DFT results

| Crystal | Space group | Method | Result |
|---|---|---|---|
| monoclinic C$_4$H$_6$N$_6$O | Cc | r²SCAN+rVV10 | average volume of carbon atoms by Bader partitioning 7.6 Å^3; average volume of hydrogen atoms by Bader partitioning 3.6 Å^3; average volume of oxygen atoms by Bader partitioning 19.0 Å^3; average volume of nitrogen atoms by Bader partitioning 13.8 Å^3 |
| tetragonal Ca$_4$PdPt$_3$ | P4/mmm | r²SCAN | single-crystal elastic constant C11 117 GPa; single-crystal elastic constant C12 44.9 GPa; single-crystal elastic constant C13 63.0 GPa; single-crystal elastic constant C33 97.9 GPa; single-crystal elastic constant C44 35.8 GPa; single-crystal elastic constant C66 18.4 GPa |
| rhombohedral Y$_3$Rh$_8$Zn | R3m | r²SCAN | Im ε$_{inter}$ at ħω = 3 eV 13; Im ε$_{inter}$ at ħω = 5 eV 7.8 |
| Cu4TeSe2S | I-4 | r²SCAN | dip position in the reflection spectrum 480 nm; reflectivity at the dip 9 % |